With r2SCAN, we obtain for a Zn atom (bonded to 4 O; 3.82 Å from the defect) at an O vacancy holding two H (charge +2; as one H on metal and a hydroxyl; the missing O was bonded to 3 In and 1 Ga; nearest metals Ga at 1.9 Å, In at 2.3 Å, In at 2.4 Å, In at 2.6 Å and In at 3.5 Å) in amorphous InGaZnO4 of low density (5.53 g/cm³) (remark: such values missed their lab check; a learned potential made the glass; includes a lasting rearrangement of the glass; the sign means little, as η is near 1) an electric quadrupole interaction constant C_Q(⁶⁷Zn) of -42.6 MHz and a quadrupolar asymmetry of 0.98.